When In$_2$Se (indium(I) selenide) [#12] is calculated with DFT-PBEsol, the shortest distance from In to another atom is 2.774 Å.